First-principles data

According to DFT-HSE06, CsCl-type PdMn (ε_biax = +1.2% in the (001) plane) (remark: not the ground state; doubtful) has an energy relative to the unstrained structure of -6.427 meV atom⁻¹.

According to DFT-r2SCAN, Ag3KRb2Sb2 in No. 166 (ε_biax = +2% in the (10-10) plane) has an energy relative to the unstrained structure of 2.069 meV atom⁻¹ and an average in-plane stress (tensile positive) of 0.494 GPa.

At the DFT-PBEsol level, SnHfCd2Cu4S8 in No. 38 (under uniaxial strain of +1.6% in the [100] direction, other dimensions fixed) shows an energy relative to the unstrained structure of 1.698 meV atom⁻¹ and a uniaxial stress (tension positive) of 1.829 GPa.

According to MACE-MPA-0 (machine-learned potential), BaVNiP2 in I-4m2 (+2% biaxial strain in the (001) plane) has an energy relative to the unstrained structure of 5.485 meV atom⁻¹ and an average in-plane stress (tensile positive) of 2.169 GPa.

According to PET-OMAD-S (machine-learned potential), inverse perovskite AlTi3N ((111) biaxial strain, ε_∥ = +3%, ε_⊥ = 0) has an energy relative to the unstrained structure of 24.25 meV atom⁻¹ and an average in-plane stress (tensile positive) of 8.993 GPa.

At the CHGNet 0.3.0 (machine-learned potential) level, CoNi3 in P-6m2 (+0.5% biaxial strain in the (0001) plane) shows an energy relative to the unstrained structure of 0.579 meV atom⁻¹ and an average in-plane stress (tensile positive) of 1.629 GPa.

At the DFT-PBEsol level, AlIn4As5 in No. 8 (ε_biax = -0.75% in the (100) plane) shows an energy relative to the unstrained structure of 1.061 meV atom⁻¹ and an average in-plane stress (tensile positive) of -0.830 GPa.

According to CHGNet 0.3.0 (machine-learned potential), TiGeSe in P4/nmm (+1% uniaxial strain along [100]) has an energy relative to the unstrained structure of 0.436 meV atom⁻¹ and a uniaxial stress (tension positive) of 0.862 GPa.